Simulation summary

| formula | symmetry | functional | net magnetic moment μ [μB per atom] | experiment |
|---|---|---|---|---|
| UGe2 | Cmmm, no. 65 | HSEsol | 0.6 | saturation moment per atom 0.467 μB (low temperature) |